Simulation summary

P-type carriers in Sb4Te3Se3 (Cm) was studied in r2SCAN+SOC (remark: The undoped crystal's own electrons and holes change the coefficient by 10 μV/K or more up to 10¹⁸ per cm³ at 300 K, up to 10¹⁹ at 600 K and up to 10²⁰ at 900 K, and the second set's often at heavier doping and lower temperature too. Those values hang on the gap, and on giving electrons and holes the same relaxation time. r2SCAN usually makes a gap too narrow. HSE06 gives these bands a gap of 0.06 eV), where its Seebeck coefficient at 600 K (doping 1e+18 per cm³) equals 58 μV/K, its Seebeck coefficient at 600 K (doping 1e+19 per cm³) equals 203 μV/K, its Seebeck coefficient at 600 K (doping 1e+20 per cm³) equals 186 μV/K and its Seebeck coefficient at 600 K (doping 1e+21 per cm³) equals 57 μV/K.
Within HSE06+SOC, electrons in ZnV2O6 (P-1) is found to have a Seebeck coefficient at 600 K (doping 1e+18 per cm³) of -757 μV/K, a Seebeck coefficient at 600 K (doping 1e+19 per cm³) of -558 μV/K, a Seebeck coefficient at 600 K (doping 1e+20 per cm³) of -361 μV/K and a Seebeck coefficient at 600 K (doping 1e+21 per cm³) of -168 μV/K.
Holes in NH4BAsO4F (Cc) was studied in r2SCAN+SOC (remark: The holes are so heavy that they may hop rather than move in bands, which the calculation assumes), where its Seebeck coefficient at 600 K (doping 1e+18 per cm³) equals 868 μV/K, its Seebeck coefficient at 600 K (doping 1e+19 per cm³) equals 669 μV/K, its Seebeck coefficient at 600 K (doping 1e+20 per cm³) equals 471 μV/K and its Seebeck coefficient at 600 K (doping 1e+21 per cm³) equals 272 μV/K.
Holes in BaInAsO (Pmc21) was studied in r2SCAN+SOC (remark: The undoped crystal's own electrons and holes change the coefficient by 10 μV/K or more up to 10¹⁸ per cm³ at 600 K and up to 10¹⁹ at 900 K, and the second set's often at heavier doping and lower temperature too. Those values hang on the gap, and on giving electrons and holes the same relaxation time. r2SCAN usually makes a gap too narrow. HSE06 gives these bands a gap of 1.08 eV), where its Seebeck coefficient at 600 K (doping 1e+18 per cm³) equals 588 μV/K, its Seebeck coefficient at 600 K (doping 1e+19 per cm³) equals 404 μV/K, its Seebeck coefficient at 600 K (doping 1e+20 per cm³) equals 214 μV/K and its Seebeck coefficient at 600 K (doping 1e+21 per cm³) equals 62 μV/K.
Within r2SCAN+SOC, p-type carriers in Zn2TeSe (P3m1) (remark: The undoped crystal's own electrons and holes change the coefficient by 10 μV/K or more up to 10¹⁸ per cm³ at 900 K, and the second set's often at heavier doping and lower temperature too. Those values hang on the gap, and on giving electrons and holes the same relaxation time. r2SCAN usually makes a gap too narrow. HSE06 gives these bands a gap of 1.21 eV) is found to have a Seebeck coefficient at 600 K (doping 1e+18 per cm³) of 495 μV/K, a Seebeck coefficient at 600 K (doping 1e+19 per cm³) of 302 μV/K, a Seebeck coefficient at 600 K (doping 1e+20 per cm³) of 138 μV/K and a Seebeck coefficient at 600 K (doping 1e+21 per cm³) of 50 μV/K.
Within r2SCAN+SOC, p-type carriers in InAl3(BO3)4 (R32) (remark: The holes are so heavy that they may hop rather than move in bands, which the calculation assumes) is found to have a Seebeck coefficient at 600 K (doping 1e+18 per cm³) of 839 μV/K, a Seebeck coefficient at 600 K (doping 1e+19 per cm³) of 640 μV/K, a Seebeck coefficient at 600 K (doping 1e+20 per cm³) of 442 μV/K and a Seebeck coefficient at 600 K (doping 1e+21 per cm³) of 240 μV/K.
Within r2SCAN+SOC, electrons as charge carriers in MgCdS2 (R3m) is found to have a Seebeck coefficient at 600 K (doping 1e+18 per cm³) of -392 μV/K, a Seebeck coefficient at 600 K (doping 1e+19 per cm³) of -203 μV/K and a Seebeck coefficient at 600 K (doping 1e+20 per cm³) of -66 μV/K.
Within r2SCAN+SOC, electrons as charge carriers in Li2BaMg2Si2 (R-3m) (remark: The undoped crystal's own electrons and holes change the coefficient by 10 μV/K or more up to 10²⁰ per cm³ at 300 K, up to 10²⁰ at 600 K and up to 10²⁰ at 900 K, and the second set's often at heavier doping and lower temperature too. Those values hang on the overlap, and on giving electrons and holes the same relaxation time. r2SCAN can close a real gap. HSE06 gives these bands no gap) is found to have a Seebeck coefficient at 600 K (doping 1e+18 per cm³) of -27 μV/K, a Seebeck coefficient at 600 K (doping 1e+19 per cm³) of -30 μV/K, a Seebeck coefficient at 600 K (doping 1e+20 per cm³) of -62 μV/K and a Seebeck coefficient at 600 K (doping 1e+21 per cm³) of -57 μV/K.